{"formula": "O vacancy binding two H atoms in a-InGaZnO₄", "case": "sample size 16 (sites that can act as electron traps), Fermi level at E_C", "xc": "DD-PBE0", "remark": "a learned potential made the glass; not checked against measurements", "proportion of sites with equilibrium charge state +2 [%]": 69, "proportion of sites with equilibrium charge state 0 [%]": 31}
{"formula": "an O vacancy holding two H in amorphous In2O3", "case": "7 sampled sites that can trap electrons, Fermi level at the conduction band minimum", "xc": "DD-PBE0", "remark": "a learned potential made the glass; not checked against measurements", "proportion of sites with equilibrium charge state +2 [%]": 100}
{"formula": "oxygen vacancy in 3:1:2 amorphous In-Ga-Zn oxide (In:Ga:Zn cation ratio)", "case": "sample size 24 (sites that can act as electron traps), Fermi level at E_C", "xc": "HSE06 (relaxed in HSE06)", "remark": "a learned potential made the glass; not checked against measurements", "proportion of sites with equilibrium charge state +2 [%]": 88, "proportion of sites with equilibrium charge state 0 [%]": 12}
{"formula": "an O vacancy holding two H in amorphous In-Zn oxide (In:Zn = 2:1)", "case": "8 sampled sites that can trap electrons, Fermi level at the conduction band minimum", "xc": "HISS", "remark": "a learned potential made the glass; not checked against measurements", "proportion of sites with equilibrium charge state +2 [%]": 100}